[r²SCAN] KCrP2S7 in C2: electron effective mass along [010] = 1.5 m_e, electron effective mass at 4° from the normal to the ab plane = 16 m_e
[r²SCAN+rVV10] HfSc2Na2Se6 in C2/m: effective electron mass at 2° to the a direction = 0.48 m_e, electron effective mass along [010] = 0.56 m_e, electron effective mass at 2° from the normal to the ab plane = 1.3 m_e
[r²SCAN] Bi3Li2NaS6 in C2/m: electron effective mass along [010] = 0.21 m_e, electron mass 22° off the [101] direction = 0.22 m_e, electron mass 19° off the [10−1] direction = 5.3 m_e
[r²SCAN] Mo2O11P2 in P2_1/m: electron effective mass along [010] = 3.8 m_e, effective electron mass at 17° to the a direction = 9.5 m_e
[r²SCAN] Hf2PuCa3N6 in C2/m: electron effective mass at 18° from the normal to the ab plane = 0.24 m_e, electron effective mass along [010] = 0.34 m_e, effective electron mass at 18° to the a direction = 0.58 m_e
[r²SCAN] Fe2Nd2O3Se2 in I4/mmm: effective mass of conduction electrons within the a–b plane = 17 m_e
[r²SCAN+rVV10] Sn3SrSe4 in Pm: electron effective mass along [010] = 0.22 m_e, electron eff. mass (11° off the (100) normal) = 0.26 m_e, me* at 11° from c = 0.35 m_e
[r²SCAN+U] OsCoRaO6 in P312: effective mass of conduction electrons within the a–b plane = 4.5 m_e, electron effective mass me* along the c direction = 6.9 m_e
[r²SCAN+rVV10] NaCa2SbCl8 in P2/m: me* along [101] = 0.35 m_e, electron mass 2° off the [10−1] direction = 11 m_e
[r²SCAN] SnScF7 in P2_1: electron effective mass along [010] = 1.0 m_e, me* at 15° from c = 1.1 m_e, electron eff. mass (15° off the (100) normal) = 1.6 m_e
[r²SCAN+U] Co2NaTeO6 in R3: effective mass of conduction electrons within the a–b plane = 5.0 m_e, electron effective mass me* along the c direction = 7.9 m_e
[r²SCAN+rVV10] Ba7Sb4O in C2/m: effective electron mass at 4° to the a direction = 0.61 m_e, electron effective mass along [010] = 1.7 m_e, electron effective mass at 4° from the normal to the ab plane = 2.4 m_e
[r²SCAN+rVV10] LaZnInTe3 in Cmcm: electron effective mass along a = 0.28 m_e, electron effective mass along [010] = 1.6 m_e, electron effective mass me* along the c direction = 2.7 m_e
[r²SCAN] Zr2ZnBaN4 in Cmcm: electron effective mass along a = 0.29 m_e, electron effective mass along [010] = 0.72 m_e, electron effective mass me* along the c direction = 1.1 m_e
[r²SCAN+rVV10] SrTbCuTe3 in Cmcm: electron effective mass along a = 0.28 m_e, electron effective mass me* along the c direction = 0.93 m_e, electron effective mass along [010] = 0.94 m_e
[r²SCAN+rVV10] TiSc2Rb3Se6 in C2/m: electron effective mass along [010] = 0.88 m_e, electron mass 21° off the [101] direction = 1.2 m_e, electron mass 11° off the [10−1] direction = 2.3 m_e
[r²SCAN+rVV10] CsLaZnSe3 in Cmcm: electron effective mass along a = 0.26 m_e, electron effective mass me* along the c direction = 0.39 m_e, electron effective mass along [010] = 0.99 m_e
[r²SCAN+rVV10] ordered HfSe1.5S1.5 in Pm: effective electron mass at 2° to the a direction = 0.19 m_e, electron effective mass along [010] = 3.8 m_e, electron effective mass at 2° from the normal to the ab plane = 5.4 m_e
[r²SCAN] AuNpP2O8 in P-1: electron eff. mass (12° off the (100) normal) = 6.2 m_e, effective electron mass along a direction 10° from [010] = 11 m_e
[r²SCAN+rVV10] HgCd2Se2S in Cmc21: electron effective mass me* along the c direction = 0.077 m_e, electron effective mass along [010] = 0.083 m_e, electron effective mass along a = 0.087 m_e
[r²SCAN+U] Na2Fe3F8 in C2/m: electron eff. mass (4° off the (100) normal) = 0.60 m_e, conduction-band effective mass normal to that direction = 0.55 m_e
[r²SCAN+rVV10] C13H12Br2N4OZn in P-1: electron mass 10° off the [01−1] direction = 2.5 m_e, electron mass 32° off the [011] direction = 7.9 m_e, effective electron mass at 11° to the a direction = 21 m_e
[r²SCAN+rVV10] U2AgTl2Te6 in C2/m: effective electron mass at 8° to the a direction = 0.62 m_e, electron effective mass along [010] = 1.5 m_e, electron effective mass at 8° from the normal to the ab plane = 2.6 m_e
[r²SCAN+rVV10] LiGeN in P6_3mc: effective mass of conduction electrons within the a–b plane = 0.46 m_e, electron effective mass me* along the c direction = 0.73 m_e